At the PBEsol on r2SCAN geometries level, Ga substituting for Cu in amorphous Cu$_{50}$Ta$_{50}$ (sample mean, one value per site) (remark: the same calculation in r2SCAN missed its lab check; a learned potential made the glass; only 2 sites gave a value; sites were chosen for an easy hop of the host's atom) shows a vacancy-mechanism activation energy referenced to Cu self-diffusion, ΔE$_{m}$ − E$_{b}$ with E$_{b}$ positive for attraction of -0.27 eV.
At the RPBE on r2SCAN geometries level, P substituting for Cu in amorphous Cu$_{50}$Zr$_{50}$ (sample mean, one value per site) (remark: the same calculation in r2SCAN missed its lab check; a learned potential made the glass; only 1 site gave a value; sites were chosen for an easy hop of the host's atom) shows a vacancy-mechanism activation energy referenced to Cu self-diffusion, ΔE$_{m}$ − E$_{b}$ with E$_{b}$ positive for attraction of 0.37 eV.